## wurtzite AlN in P63mc, Y on Al's site next to interstitial N, charge 0, spin 1/2, about Cs symmetry, nucleus: Al with 4 N at 1.79 to 1.88 Å, 1.79 Å from the atom with the most spin, mean of 2 alike
DD-PBE0 on HSE06 geometries results
²⁷Al quadrupolar coupling constant: 5.43 MHz
spin-up minus spin-down electron count in the atom's Voronoi cell: 0.020 electrons

## alpha-Al2O3 in R-3c, C on Al's site next to C on O's site, charge 0, spin 1/2, about C1 symmetry, nucleus: Al with 5 O at 1.83 to 1.98 Å and 1 C at 2.23 Å, 2.23 Å from the atom with the most spin
DD-PBE0 on HSE06 geometries results
²⁷Al quadrupolar coupling constant: 3.25 MHz
spin-up minus spin-down electron count in the atom's Voronoi cell: 0.026 electrons

## hexagonal La₂O₃, Al_La-Y_La associate, charge +1, spin 1/2, about C1 symmetry, nucleus: Al with 4 O at 1.80 to 1.81 Å, part of the defect, 3.58 Å from the atom with the most spin
hybrid DFT (HSE06) results
remark: a lower, rearranged state exists
²⁷Al quadrupolar coupling constant: 8.41 MHz
nuclear quadrupole coupling asymmetry η: 0.17
spin-up minus spin-down electron count in the atom's Voronoi cell: -0.001 electrons

## ZnO, Al_Zn-Cu_Zn associate, charge +1, spin 1/2, about Cs symmetry, nucleus: Al with 4 O at 1.77 to 1.79 Å, part of the defect, 3.28 Å from the atom with the most spin
r²SCAN on HSE06 geometries results
²⁷Al quadrupolar coupling constant: -0.63 MHz
spin-up minus spin-down electron count in the atom's Voronoi cell: 0.000 electrons

## HfZrO₄ in Pc, no. 7, Al_Zr-W_Hf associate, polar orthorhombic phase, Hf and Zr in alternate (001) planes, charge +2, spin 1/2, about C1 symmetry, nucleus: Al with 6 O at 1.92 to 1.99 Å, part of the defect, 1.93 Å from the atom with the most spin
PBEsol on HSE06 geometries results
²⁷Al quadrupolar coupling constant: 3.40 MHz
spin-up minus spin-down electron count in the atom's Voronoi cell: -0.007 electrons

## alpha-quartz GeO2 in P3121, Al on Ge's site, charge +1, spin 1, about C2 symmetry, nucleus: Al with 4 O at 1.68 to 1.84 Å, part of the defect, 1.84 Å from the atom with the most spin
r²SCAN on HSE06 geometries results
²⁷Al quadrupolar coupling constant: -16.7 MHz
spin-up minus spin-down electron count in the atom's Voronoi cell: -0.022 electrons

## polar orthorhombic HfO₂ in Pca2₁, no. 29, Al_Hf-V_O associate, charge +2, spin 1/2, on the O site with 4 Hf at a mean 2.18 Å, about C1 symmetry, nucleus: Al with 6 O at 1.92 to 1.96 Å, part of the defect, 1.93 Å from the atom with the most spin
DD-PBE0 on HSE06 geometries results
remark: the electron may be partly the host's own
²⁷Al quadrupolar coupling constant: 2.88 MHz
spin-up minus spin-down electron count in the atom's Voronoi cell: -0.009 electrons

## beta-Ga₂O₃ in C2/m, no. 12, Al_Ga-Mg_Ga associate, charge 0, spin 1/2, on the Ga site with 6 O at a mean 2.00 Å and the Ga site with 6 O at a mean 2.00 Å, about C1 symmetry, nucleus: Al with 6 O at 1.88 to 2.00 Å, part of the defect, 2.0 Å from the atom with the most spin
r²SCAN on HSE06 geometries results
²⁷Al quadrupolar coupling constant: 3.80 MHz
spin-up minus spin-down electron count in the atom's Voronoi cell: -0.007 electrons

## ZrSiO4 in I41/amd, Al on Si's site, charge +1, spin 1, about C2 symmetry, nucleus: Al with 4 O at 1.68 to 1.79 Å, part of the defect, 1.79 Å from the atom with the most spin
r²SCAN on HSE06 geometries results
remark: a lower, rearranged state exists
²⁷Al quadrupolar coupling constant: -17.5 MHz
spin-up minus spin-down electron count in the atom's Voronoi cell: -0.010 electrons